Q: What does DFT-r2SCAN give for an O atom (bonded to 1 In, 1 Ga and 1 Zn; 2.71 Å from the defect) at an O vacancy (charge 0; the missing O was bonded to 3 In and 1 Ga; nearest metals In at 1.7 Å, Ga at 1.8 Å, In at 2.4 Å, In at 2.6 Å and Zn at 3.3 Å) in InGaZnO$_4$ (amorphous, low density, 5.53 g/cm³) (remark: such values missed their lab check; a learned potential made the glass)?
A: The ¹⁷O NMR quadrupolar coupling parameter C_Q is 4.89 MHz and the η$_Q$ is 0.52.